Simulation summary

We ran r2SCAN on MgHg4S4Se in R3m (+0.8% biaxial strain in the (0001) plane) and found that its perpendicular strain ε_⊥ along the (0001) normal is -0.753 %.
We ran PBEsol on wurtzite CdSe in P63mc ((0001)-plane biaxial strain: -1%) and found that its perpendicular strain ε_⊥ along the (0001) normal is 0.909 %.
When Al2O3 in R3m ((0001)-plane biaxial strain: -1.5%) is calculated with r2SCAN, the perpendicular strain ε_⊥ along the (0001) normal is 0.705 %.
When SnSiGe2 in R3m (+3% biaxial strain in the (0001) plane) is calculated with PBEsol, the perpendicular strain ε_⊥ along the (0001) normal is -1.262 %.
When 3R delafossite CuYO2 ((0001)-plane biaxial strain: +1.6%) is calculated with PBEsol, the perpendicular strain ε_⊥ along the (0001) normal is -1.039 %.
When GaMo2C MAX phase in P63/mmc ((0001)-plane biaxial strain: +2%) is calculated with r2SCAN, the perpendicular strain ε_⊥ along the (0001) normal is -2.269 %.
We ran PBEsol on AgScO2 in P63/mmc ((0001)-plane biaxial strain: +0.5%) and found that its perpendicular strain ε_⊥ along the (0001) normal is -0.249 %.
When PtSnTiS6 in R3 ((0001)-plane biaxial strain: -2.4%) is calculated with r²SCAN+D3(BJ), the perpendicular strain ε_⊥ along the (0001) normal is 2.384 %.